Simulation summary

## intermetallic NiPtSn2 (P-3m1)
r²SCAN results
net spin moment: 0.00 μB per atom

## In2GeSe (P-4m2)
r²SCAN results
mean atomic volume: 29.6 Å^3/atom

## titanium tantalum nitride Ti3TaN (Pm-3m)
r²SCAN results
net spin moment: 0.00 μB per atom

## MnSn4 (I4/mmm)
r²SCAN+rVV10 results
formation energy from the elements: 0.01 eV atom⁻¹